crystal	case	functional	remark	vibrational frequency of O in the fixed host (lowest of three modes) [cm⁻¹]	vibrational frequency of O in the fixed host (middle of three modes) [cm⁻¹]	vibrational frequency of O in the fixed host (highest of three modes) [cm⁻¹]
excess oxygen atom in a-TiB$_{2}$	one cell, ground-state site, nearby Ti at 1.92, 1.96, 1.99 and 2.12 Å	r2SCAN meta-GGA	a learned potential made the glass	261	411	665